Calculated properties

We ran PBEsol on CoAuGeSi [Pmn21] (-2.4% biaxial strain in the (010) plane) and found that its maximum first-shell bond length around gold is 2.951 Å and its strain component in the direction normal to (010) is 2.916 %.
When Cd₃SSeTe [Cm] is calculated with PBE, the d_avg (Cd site to first-shell neighbours) is 2.972 Å.
When BiPbSbTe₄ [I4̄m2] (at 1 GPa) is calculated with PBEsol, the mean atomic volume is 33.6 Å^3/atom.
We ran PBE0@PBE on Al₄GaP₅ [Cm] (biaxially strained by -1% in the (001) plane) and found that its computed band gap is 2.79 eV.
When Al3GaSb2As2 [Pmm2] is calculated with PBEsol, the computed band gap is 0.46 eV.
We ran LDA on NiCu7 [C2/m] (+1.2% biaxial strain in the (001) plane) and found that its mean atomic volume is 10.9 Å^3/atom.
When Ru₂CaBaO₆ [Imm2] is calculated with PBE, the near-Fermi-level density of states (DOS, window half-width ≈ 0.2 eV) is 0.406 states/eV per atom, the spin polarization P close to the Fermi level is -53.62 % and the highest spin moment of any atom is 1.052 μB.
When Nb₃P [I4̄2m] (at 10 GPa) is calculated with r2SCAN, the mean atomic volume is 15.8 Å^3/atom.
When Al₂AsN [P4/mmm] (uniaxial strain ε = -3% along [100]) is calculated with LDA, the c-axis lattice parameter is 4.730 Å, the density ρ is 4.517 g/cm3, the mean nearest-neighbor separation is 2.357 Å, the shortest N–X distance (X in the first shell) is 2.357 Å, the maximum first-shell bond length around nitrogen is 2.365 Å and the mean strain normal to the load axis is 0.795 %.
When VTiW₂O₈ [Cm] is calculated with MACE-MPA-0 (machine-learned potential) (remark: without LO-TO splitting), the highest Γ-point phonon frequency is 610 cm⁻¹.
We ran PBEsol on Th₂SbO₂I [P4mm] (in the unit cell of Th₂AsO₂I) and found that its mean nearest-neighbor separation is 2.654 Å and its average of the 13 shortest interatomic distances from the Sb site is 3.434 Å.
We ran PBEsol on GaAl₃O₆ [Cm] (biaxially strained by -1.5% in the (010) plane) and found that its E(ε) − E(0) is 5.674 meV per atom and its average in-plane normal stress (+ tensile, − compressive) is -6.291 GPa.
When a free-standing 2D crystal of Re₂Se₃S (under an in-plane biaxial strain of +1.5%) is calculated with PBEsol (remark: doubtful), the ionization potential is 5.42 eV.
When Sn₄Mn₆ZrGe₂ [P6/mmm] is calculated with PBE, the mean atomic volume is 16.4 Å^3/atom.
We ran PW91 on rock-salt LaS [Fm-3m] and found that its near-Fermi-level density of states (DOS, window half-width ≈ 0.2 eV) is 0.584 states/eV per atom and its Fermi velocity averaged over the Fermi surface is 6.846 10⁵ m/s.
When Ga₂In₃BN₆ [P3m1] (at 2.5 GPa) is calculated with HSE06@PBE, the computed lowest direct bandgap is 1.188 eV.
Measurements on Co (Fm-3m) find a density of 8.8 g/cm³ (fcc, 298 K) and a = 3.554 Å (fcc, powder, in Co-W compact annealed at 800 C, X-ray diffraction). When beta-cobalt is calculated with LDA, the density ρ is 9.733 g/cm3, the mean nearest-neighbor separation is 2.423 Å, the length of lattice vector a is 3.426 Å and the average of the 12 shortest interatomic distances from the Co site is 2.423 Å.
When Zr₂GeO₆ [P3̄m1] is calculated with SevenNet-0 (machine-learned potential), the elastic stiffness constant C44 is 151.2 GPa.
When PbScY [I4/mmm] (biaxially strained by -0.75% in the (001) plane) is calculated with PBE, the length of lattice vector a is 4.460 Å, the c-axis lattice parameter is 16.41 Å, the density ρ is 6.941 g/cm3, the mean nearest-neighbor separation is 3.141 Å, the shortest Y–X distance (X in the first shell) is 3.198 Å and the maximum first-shell bond length around yttrium is 3.607 Å.
When Sn₃HfO₆ [P4/mmm] is calculated with PBEsol (remark: without LO-TO splitting), the highest Γ-point phonon frequency is 777 cm⁻¹.
When WSrBa₂O₆ [R3̄] (uniaxial strain ε = -0.5% along [0001]) is calculated with PBEsol, the mean atomic volume is 15.6 Å^3/atom.
When NiCsI₃ [P6₃/mmc] is calculated with r²SCAN+rVV10 (remark: doubtful), the orientationally averaged effective hole mass (harmonic average) is 1.879 mₑ.
We ran LDA on NaP₂SbSe₆ [C2] and found that its orientationally averaged effective hole mass (harmonic average) is 0.979 mₑ.
When HgCd₂STe₂ [Imm2] is calculated with WC, the mean atomic volume is 31.2 Å^3/atom.